{"formula": "SrInPuO6", "sg": "P-31c", "xc": "r2SCAN", "electron band mass [m₀]": 7.80}
{"formula": "Y4Cu2S", "sg": "C2/m, no. 12", "xc": "r2SCAN", "Y 4d partial density of states at the Fermi level per eV per Y atom": 0.82, "Cu 3d partial density of states at the Fermi level per eV per Cu atom": 0.067, "S 3p partial density of states at the Fermi level per eV per S atom": 0.046}
{"formula": "alpha-K2ZnBr4", "xc": "r²SCAN + spin-orbit coupling", "valence-band spin-splitting energy [meV]": 0.00, "spin-splitting parameter α of the valence band [eV Å]": 0.00, "conduction-band spin splitting [meV]": 0.00, "spin-splitting strength α in the conduction band [eV Å]": 0.00}
{"formula": "CePaSe2", "sg": "R-3m, no. 166", "xc": "r2SCAN", "theoretical electronic band gap [eV]": 0.00}
{"formula": "ScCu2Zn2", "sg": "I4/mmm", "xc": "r2SCAN", "interband part of Im ε(ω) at a photon energy of 0.5 eV": 71, "interband part of Im ε(ω) at a photon energy of 0.75 eV": 32, "interband part of Im ε(ω) at a photon energy of 1 eV": 30, "interband part of Im ε(ω) at a photon energy of 1.25 eV": 26, "interband part of Im ε(ω) at a photon energy of 1.5 eV": 11, "interband part of Im ε(ω) at a photon energy of 2 eV": 7.6}
{"formula": "TlAcI", "sg": "R-3m, no. 166", "xc": "r²SCAN+rVV10", "electron band mass [m₀]": 0.54}
{"formula": "Fr2RbMoF6", "sg": "Fm-3m, no. 225", "xc": "r²SCAN+U", "average molybdenum spin moment with its induced spin polarisation included [Bohr magnetons]": 3}
{"formula": "ScCrO4", "sg": "C2221, no. 20", "xc": "r²SCAN+U", "hole effective density of states (Nv) at 300 K [cm^-3]": 3.3e+20, "energy separation to the next valence band of the same spin [eV]": 0.05, "absolute energy difference between the majority- and minority-spin VBMs [eV]": 2.11}
{"formula": "Ti3Ga2O", "sg": "P4132, no. 213", "xc": "r2SCAN", "elastic stiffness constant C11 [GPa]": 315, "elastic stiffness constant C12 [GPa]": 88.6, "elastic stiffness constant C44 [GPa]": 101}
{"formula": "Y2HfO5", "sg": "Pnma, no. 62", "xc": "r2SCAN", "electron band mass [m₀]": 0.57}
{"formula": "Cs2LuP2S7", "sg": "C2", "xc": "r²SCAN+rVV10", "per-atom electron population of the occupied Cs(5p) states": 6.0, "centre of gravity of the occupied Cs 5p states with respect to the top of the valence band [eV]": -7.42, "per-atom electron population of the occupied Lu(5d) states": 1.8, "per-atom electron population of the occupied Lu(4f) states": 14, "centre of gravity of the occupied Lu 4f states with respect to the top of the valence band [eV]": -4.17, "per-atom electron population of the occupied P(3p) states": 2.9}
{"formula": "TiNb2Si6", "sg": "C222, no. 21", "xc": "r2SCAN", "spectral reflectance R(λ) at 450 nm [%]": 50, "spectral reflectance R(λ) at 550 nm [%]": 51, "spectral reflectance R(λ) at 633 nm [%]": 47, "spectral reflectance R(λ) at 650 nm [%]": 46}
{"formula": "ScRuAl", "sg": "Imma, no. 74", "xc": "r2SCAN", "magnetic moment per atom [μB per atom]": 0.00}
{"formula": "TbZnB5O10", "sg": "P21/c", "xc": "r2SCAN", "EFG Vzz (Zn) [×10²¹ V/m²]": 4.78, "Zn quadrupolar asymmetry parameter ηQ": 0.45, "Zn NQCC (absolute value) [MHz]": 14.1, "highest zero-field quadrupole resonance frequency of the Zn nuclei [MHz]": 4.08}
{"formula": "SrLaPt2Ge4", "sg": "Amm2, no. 38", "xc": "r2SCAN", "La NQCC (absolute value) [MHz]": 19.2, "highest zero-field quadrupole resonance frequency of the La nuclei [MHz]": 3.95}
{"formula": "KHg(CN)2Cl·H2O", "sg": "Pnma, no. 62", "xc": "r²SCAN+rVV10", "O–H nearest-neighbor distance [Å]": 0.96, "C–N nearest-neighbor distance [Å]": 1.16, "Hg–C nearest-neighbor distance [Å]": 2.04, "H–Cl nearest-neighbor distance [Å]": 2.19, "K–O nearest-neighbor distance [Å]": 2.72}